First-principles data

Crystal & Space group & System & Method & Remark & Defect formation energy [eV] \\
\hline
indium sulphide & Fddd & neutral S vacancy ($\mathrm{V_{S}}$) (site 1 of 2), 40-atom cell, S-rich & r²SCAN & - & 2.5 \\
dicobalt germanide & P4/nmm & neutral antisite Ge on the Co sublattice ($\mathrm{Ge_{Co}}$) (9-fold site), 24-atom cell, Co-rich & GGA-PBEsol & - & 0.8 \\
MnIr$_{3}$Al$_{2}$ & P4/mmm & neutral Al vacancy ($\mathrm{V_{Al}}$), 24-atom cell, from the pure elements & GGA-PBEsol & - & 3.3 \\
cadmium indium selenide & I$\bar{4}$2m & neutral Cd vacancy ($\mathrm{V_{Cd}}$), 28-atom cell, from the pure elements & AM05 & doubtful: it includes the strain energy of another functional's geometry & 2.6 \\
Ca$_{2}$Rh$_{3}$CuSb$_{4}$ & P$\bar{4}$m2 & neutral Sb vacancy ($\mathrm{V_{Sb}}$) (site 2 of 3), 30-atom cell, from the pure elements & r²SCAN & - & 1.7 \\
Ca$_{3}$Cu$_{2}$Zn$_{2}$Sb$_{4}$ & P$\bar{3}$m1 & neutral Cu vacancy ($\mathrm{V_{Cu}}$), 44-atom cell, from the pure elements & HSE06 & doubtful: it includes the strain energy of another functional's geometry & 0.5 \\
In4GaP2Sb3 & P1 & neutral In vacancy (site 2 of 4), 30-atom cell, from the pure elements & LDA & doubtful: it includes the strain energy of another functional's geometry & 3.4 \\
Ta$_{3}$NbW$_{8}$ & P3m1 & neutral Ta vacancy ($\mathrm{V_{Ta}}$) (next to 1 Nb and 7 W), 36-atom cell, from the pure elements & GGA-PBEsol & - & 4.1 \\
Ca$_{2}$CdSbBi & Cmc2$_{1}$ & neutral Cd vacancy ($\mathrm{V_{Cd}}$), 30-atom cell, from the pure elements & rev-vdW-DF2 & - & 1.1 \\
W$_{3}$MoS$_{3}$Te$_{5}$ & P1 & neutral Te vacancy ($\mathrm{V_{Te}}$) (site 3 of 5), 24-atom cell, from the pure elements & rVV10 & - & 2.2 \\
Ca$_{3}$Mg$_{7}$In$_{4}$ & P$\bar{1}$ & neutral antisite Ca on the Mg sublattice ($\mathrm{Ca_{Mg}}$) (next to 2 Ca, 3 In and 5 Mg), 28-atom cell, from the pure elements & r²SCAN & - & 0.3 \\
Ta$_{2}$WAlC$_{2}$ & P3m1 & neutral Al vacancy ($\mathrm{V_{Al}}$) (next to 6 Al, 3 Ta and 3 W), 48-atom cell, from the pure elements & GGA-PBEsol & - & 2.2 \\
Pt$_{5}$TlP & P4/mmm & neutral antisite Tl on the Pt sublattice ($\mathrm{Tl_{Pt}}$) (11-fold site), 28-atom cell, from the pure elements & PET-OMat-S (machine-learned potential) & - & 1.9 \\
In$_{3}$Ga$_{4}$AlAs$_{8}$ & Amm2 & neutral H interstitial ($\mathrm{H_{i}}$), 32-atom cell, from the pure elements & MACE-MPA-0 (machine-learned potential) & - & 1.1 \\
SrAlNbO5 & C2/c & neutral Al vacancy, 32-atom cell, from the pure elements & PET-OMat-S (machine-learned potential) & - & 11.4 \\
Y$_{2}$Pd$_{3}$RhGe$_{4}$ & P$\bar{4}$m2 & neutral Pd vacancy ($\mathrm{V_{Pd}}$) (5-fold site), 40-atom cell, from the pure elements & r2SCAN+D3(BJ)-ATM & - & 1.5 \\